Calculated properties

Task: estimate the r2SCAN+rVV10 result for the reaction Si-CH3 + CH3OH → Si-OCH3 + CH4 of one molecule with one Si-CH3 bond in organosilica glass (SiCOH) with Si:CH3 = 3:1 (model composition Si30C10O55H30) (product formed by breaking one 1.84 Å Si-C bond singled out for a low TS, attacked Si center bearing 3 O and 1 C, outgoing C attached to 3 H and 1 Si with its other bonds 110°, 111° and 112° from the one that breaks) (remark: the glass is a bond-switching model).
Answer: Si···O separation of the attacked centre and the guest molecule's O 1.62 Å